Computed values

The band of the O-H stretch of hydrogen-bonded OH bonded to two Hf and Mo (one mode per cell) at the reacting site after the step N-H* + MoO2Cl2 → N-MoO2Cl* + HCl on amine-functionalized monoclinic HfO2(001) (3.8 bridging NH2 per nm², 3.8 bridging OH per nm²) (1.1 nm² supercell) was studied in r2SCAN+rVV10 (remark: such values missed their lab check in r2SCAN+rVV10; the product may have lower forms; rough for a hydrogen-bonded group), where its anharmonic wavenumber (Morse estimate) equals 3409 cm-1.

a single Si adatom on α-quartz SiO2(0001) with 9.7 geminal silanols per nm² was studied in rev-vdW-DF2 (remark: not checked against measurements; the adatom is only metastable, as it can react with the surface), where its adsorption energy from the free atom (negative if bound) equals -0.846 eV.